Computed values

## InNb2O6 (C2/m), (20-3) surface, ending in InO2 (out of InO4) over O
r²SCAN results
work function: 4.61 eV

## In₂LaRh (112) (Cmcm), outermost layer In, subsurface Rh
r²SCAN results
work function: 3.74 eV

## C₂TaZr₂ (131) (C2/c), outermost layer Ta, subsurface Zr₄C₄
r²SCAN results
work function: 3.69 eV

## full-Heusler BiPd₂Y (111), outermost layer half a plane of Bi, subsurface Pd
r²SCAN results
work function: 4.48 eV

## CO₃Ti₃ (100) (P2₁/m), outermost layer TiO₂, subsurface Ti
r²SCAN results
work function: 3.57 eV

## Sc3MgO (Pm-3m), (111) surface, ending in O over Sc3Mg
r²SCAN results
work function: 4.20 eV

## BaMgIn11 (C2/m), (021) surface, ending in half a plane of In over BaIn4
r²SCAN results
work function: 3.62 eV

## GeNiY (101) (Pnma), outermost layer Y₂NiGe, subsurface NiGe
r²SCAN results
work function: 2.97 eV